Calculated properties

compound; symmetry; case; theory; remark; surface energy [J m⁻²]
(110) tetragonal Ba3ZnN2O surface; P4/mmm, tetragonal; 11.5 Å thick; r2SCAN meta-GGA; -; 0.4
Ag4Cu; I4/m; (100) surface, 9.5 Å film; MEAM (force field); -; 1.0
(110) orthorhombic Rh3Co7 surface; Amm2, orthorhombic; 7.8 Å thick; GAM; doubtful: it includes the strain energy of another functional's geometry; 2.3
(101) tetragonal ZrTaC2 surface; P4/nmm, tetragonal; 9.1 Å thick; DFT-LDA; doubtful: it includes the strain energy of another functional's geometry; 4.0